Computed values

- rutile O2Sn, Hg_{Sn} center, -1 charge state, S = 1/2, approximate C2h symmetry: hybrid DFT (HSE06) N↑ − N↓ summed over all Hg atoms 0.28 electrons, N↑ − N↓ summed over all O atoms 0.71 electrons, N↑ − N↓ summed over all Sn atoms 0.00 electrons
- non-crystalline In–Ga–Zn oxide with [In]:[Ga]:[Zn] = 2:1:2, Ga atom (bonded to 4 O; 3.44 Å from the defect) at interstitial H (charge -1; as H on metal; nearest metals Zn at 1.7 Å, Zn at 1.8 Å, In at 3.0 Å, Ga at 3.0 Å and In at 3.2 Å): DFT (r2SCAN) (remark: such values missed their lab check; a learned potential made the glass; usually not the lowest form at this charge) ⁷¹Ga C_Q 9.6 MHz, electric field gradient asymmetry parameter 0.68